Calculated properties

wurtzite AlN in P63mc, Sc on Al's site next to Ti on Al's site, in its lowest form at each charge | r²SCAN (remark: its two charges lie on unlike sites or axes; not checked against measurements) | E(0/-1) - E_VBM 4.14 eV | rate of change with pressure of ET − EV for the (0/-1) level 11 meV/GPa | pressure coefficient of the (0/-1) transition level relative to the conduction band, as depth below the CBM 31 meV/GPa
c-Si, Li_{i}-Au_{Si} associate, in its lowest form at each charge | HSE06 (remark: the spin is unsure) | E(+1/0) - E_VBM 0.26 eV | rate of change with pressure of ET − EV for the (+1/0) level -6 meV/GPa | pressure coefficient of the (+1/0) transition level relative to the conduction band, as depth below the CBM -12 meV/GPa
additional cobalt atom in the amorphous TiSi2O6 matrix, mean over cells' lowest sites | HSE06 on r2SCAN geometries (remark: not checked against measurements; a learned potential made the glass; charge or spin leaves the guest in some cells; an electronic state is unsure; this method may prefer other sites) | E(0/-1) - E_VBM 4.59 eV
sinoite (Si2N2O), Bi_{Si} defect, net spin 1 μB at charge 0 and 0 μB at charge -1 | HISS (remark: this method missed its lab check) | E(0/-1) - E_VBM 2.96 eV | E_CBM - E(0/-1) 4.47 eV